Computed values

[DD-PBE0 on HSE06 geometries] diamond-cubic germanium, Ga-vacancy complex (GaGe–VGe), at the measured lattice, charge -2, spin 1/2, about Cs symmetry, nucleus: Ge with 4 Ge at 2.45 to 2.52 Å, 2.52 Å from the atom with the most spin, mean of 2 alike (remark: probably depends on the cell's size; sensitive to the k-mesh; rough, as it's sensitive to the k-mesh; the isotropic part lacks core polarization): ⁷³Ge Fermi contact hyperfine interaction = -16.0 MHz, anisotropic ⁷³Ge hyperfine coupling constant b (A∥ = a + 2b) = -2.88 MHz
[PBEsol on HSE06 geometries] hexagonal germanium oxide, N-N pair (NO–NO), charge +1, spin 1/2, about C1 symmetry, nucleus: Ge with 3 O at 1.72 to 1.74 Å and 1 N at 1.95 Å, 1.95 Å from the atom with the most spin (remark: the isotropic part lacks core polarization): ⁷³Ge Fermi contact hyperfine interaction = 8.03 MHz, anisotropic ⁷³Ge hyperfine coupling constant b (A∥ = a + 2b) = 0.35 MHz